{"compound": "reaction Ru(EtCp)(dmpd)* → Ru(dmpd)* + (EtCp)* on Ru(0001) precovered with 7.5 O per nm²", "system": "1.59 nm² cell, dmpd: 2,4-dimethylpentadienyl", "method": "RPBE//rev-vdW-DF2", "remark": "DFT didn't follow the whole path; the reactant is unbound in this method, so this means little", "activation barrier from the adsorbed reactant [eV]": 1.59}
{"compound": "scission of surface-bound CHOH into surface-bound CH and OH on Mo(110)", "method": "RPBE//rev-vdW-DF2", "activation barrier from the adsorbed reactant [eV]": 0.17}